Formula; Space group; Functional; Remark; Result
distrontium rhodate; I4/mmm; r2SCAN; -; E_f -2.21 eV atom⁻¹
gamma-titanium monohydride; P4₂/mmc; r2SCAN; -; volume 9.9 Å^3/atom
MnCo₈; I4/mmm; r2SCAN+DMFT at 600 K with a fixed double counting; -; relative DMFT spectral weight of the magnetic ions at the poorer gap edge (taken as 0 for no gap or a gap set by a wide band) 0.00 %
Ti₃MoRh; Cmcm; the RPA on a reaction (on r2SCAN's orbitals); -; RPA energy release (−ΔE) for the H₂ uptake reaction 1.50 eV per molecule
chromium(III) tantalate; I4₁md; HSE06; the magnetic order is undecided; net magnetic moment μ 0.00 μ_B/atom
MoZnAl₂; I4/mmm; r2SCAN; -; net magnetic moment μ 0.00 μ_B/atom
palladium(II) selenite; P2₁/m; vdW-DF3-opt2; -; calculated smallest direct gap 1.36 eV
Pd₃S; Cmcm; r2SCAN; -; net magnetic moment μ 0.00 μ_B/atom